First-principles data

formula & space group & case & method & calculated band gap E$_g$ [eV] \\
\hline
HfBiTe & R-3m, no. 166 & 2D sheet, 3 monolayers & rev-vdW-DF2 & 0.00 \\
AgAl & P21/m & (001) surface, 13.3 Å film & DFT-HSE06 & 0.00 \\
CsSnBr$_3$ (cesium tin tribromide) & P4/mbm, no. 127 & - & mBEEF & 0.97 \\
(100)-oriented Ba$_2$ThAg$_2$Se$_5$ surface & C2/m, no. 12 & thickness t = 6.3 Å & HSE03 & 1.00 \\
(110)-oriented ordered Ta$_{0.375}$Nb$_{0.625}$ surface & P4/mmm, no. 123 & thickness t = 11.6 Å & r²SCAN+D3(BJ)-ATM & 0.00 \\
ScTaAu$_8$ & P4/m, no. 83 & - & DFT-r2SCAN & 0.00 \\
SrSbS2I & P21/m & (010) surface, 13.1 Å film & DFT-HSE06 & 2.58 \\
(010)-oriented Mg$_3$SSe$_2$ surface & Cc, no. 9 & thickness t = 12.4 Å & DFT-HSE06 & 3.82 \\